Computed values

Task: estimate the DFT-PBEsol result for BInPSb (space group R3m) (at p = 3 GPa).
Answer: volume 21 Å³ per atom

Q: What does PET-OMat-S (machine-learned potential) give for ordered Sn$_{0.5}$Si$_{1.5}$GeC (space group Cm)?
A: The lowest optical phonon at the zone centre (negative if imaginary) is 86.33 cm⁻¹.

Task: estimate the r2SCAN+D3(BJ) result for Ag$_3$Bi$_2$K$_3$ (space group P$\bar{6}$m2).
Answer: calculated band gap 0.0 eV

Q: What does PBE0@PBE give for Br$_2$Cl$_2$NaSb (space group Pm) (+1% (100) biaxial strain)?
A: The calculated band gap is 3.2 eV.

Q: What does DFT (LDA) give for romarchite (OSn) (biaxially strained by +1.6% in the (100) plane, cell otherwise fixed)?
A: The energy relative to the unstrained cell is 2.166 meV/atom and the mean in-plane stress, positive in tension is 1.347 GPa.

Q: What does optB88-vdW give for NZr (space group P6$_3$/mmc) (+3% (0001) biaxial strain)?
A: The calculated band gap is 0.0 eV.
As measured, unstrained NZr (phase not stated) has a band gap of 0 eV (metallic, no gap).

Q: What does DFT-PBE give for ordered Sr$_{0.5}$Ca$_{0.5}$CrO$_2$ (space group I4/mmm) (remark: not the ground state; doubtful)?
A: The largest spin moment on one atom is 2.265 μB.

Q: What does RPBE give for Al$_2$GaSiSr (space group P$\bar{3}$m1) (remark: doubtful: it includes the strain energy of another functional's geometry)?
A: The energy of formation is -0.2 eV per atom.